First-principles data

Compound	Symmetry	Case	Theory	Minimum S–S separation [Å]
Ca₈SCl₁₅	Cm	close dopant pair	PBE+D3(BJ)	2.120
Sc9Al9S2N16	Cm	middle pair	GGA-PBE	3.850